DFT (r2SCAN) run on CaTiTeO6 (P312), at 600 K finished: median free path (heat carriers) = 13 nm, median speed (heat carriers) = 3.1 km/s, median lifetime (heat carriers) = 3.9 ps
DFT (r2SCAN) run on lithium strontium niobium oxide (LiSr3NbO6) (R-3c) finished: strongest infrared line = 182 cm-1, strongest infrared line's intensity = 2206 km/mol, total infrared intensity = 10155 km/mol, highest polar longitudinal frequency = 686 cm-1
r2SCAN + SOC run on CuAlGeSe4 (I-4) (remark: The undoped crystal's own electrons and holes change the coefficient by 10 μV/K or more up to 10¹⁸ per cm³ at 900 K, and the second set's often at heavier doping and lower temperature too. Those values hang on the gap, and on giving electrons and holes the same relaxation time. r2SCAN usually makes a gap too narrow. HSE06 gives these bands a gap of 1.95 eV) finished: undoped Seebeck coefficient (a, 600 K) = -469 μV/K, undoped Seebeck coefficient (a, 900 K) = -330 μV/K, undoped Seebeck coefficient (c, 600 K) = -672 μV/K, undoped Seebeck coefficient (c, 900 K) = -428 μV/K
DFT (r2SCAN) run on lithium platinum fluoride (Li2PtF6) (P4_2/mnm) finished: hole Frohlich coupling = 8.48, mean longitudinal polar phonon = 64 meV
r2SCAN + SOC run on In2Te2S (I4_1md) finished: undoped Seebeck coefficient (a, 900 K) = 356 μV/K, undoped Seebeck coefficient (c, 900 K) = -762 μV/K
DFT (r2SCAN) run on low-temperature Mn4Al11 finished: mean phonon frequency (Mn) = 225 cm-1, mean phonon frequency (Al) = 273 cm-1
DFT (r2SCAN) run on NaLi3GeO4 (I4_1/a) finished: rms displacement along one axis at 298 K (Na) = 0.138 Å, rms displacement along one axis at 298 K (Li) = 0.111 Å, rms displacement along one axis at 298 K (Ge) = 0.074 Å, rms displacement along one axis at 298 K (O) = 0.097 Å
HSE06 + SOC run on Sr3CaS4 (Cmmm), electrons finished: Seebeck coefficient at 600 K (doping 1e+18 per cm³) = -585 μV/K, Seebeck coefficient at 600 K (doping 1e+19 per cm³) = -388 μV/K, Seebeck coefficient at 600 K (doping 1e+20 per cm³) = -199 μV/K, Seebeck coefficient at 600 K (doping 1e+21 per cm³) = -63 μV/K